Calculated properties

- orthorhombic ScZrAl2 (space group #51): r²SCAN formation energy from the elements -0.47 eV atom⁻¹
- monoclinic SrCuSbOSe2 (space group #11): r²SCAN ΔE(VB1–VB2) 0.01 eV
- triclinic NiPdSe2 (space group #2): r²SCAN mean atomic volume 20.8 Å3/atom
- Cs2LaPaS4 (space group P2/m): HSE calculated band gap E_g 0.00 eV